Computed values

A neutral Ag vacancy (site 4 of 6) in Ag15In4Sb in P4/mmm (40-atom cell) was studied in WC, where its density of states within about 0.4 eV of the Fermi level equals 0.312 states/eV per atom.